DFT results

When CdSe (P63mc) is measured, the band gap is 1.7 eV (bulk). According to PBE0@PBE, wurtzite CdSe has a theoretical E$_{g}$ of 2.20 eV. At the PBE+D3(BJ) level, SrCa$_{3}$Zn$_{2}$P$_{4}$ (space group Amm2) shows a theoretical minimum vertical band gap of 0.281 eV. According to PBE+D3(BJ), Al2B2N3P (space group P-6m2) has a lowest zone-center optical phonon frequency (negative if imaginary) of -26.65 cm-1. According to HSE06@PBE, Ga$_{2}$BP$_{3}$ (space group Imm2) (+1.5% equibiaxial strain in (001)) has a theoretical E$_{g}$ of 1.45 eV.